{"compound": "O/Ru(101̄0) adlayer", "system": "O coverage of 4.3 atoms/nm²", "method": "rev-vdW-DF2", "remark": "this method missed its lab check on pure metals", "mean adsorption energy per O atom (O taken from gaseous H2O minus H2, negative if exothermic) [eV]": -0.45}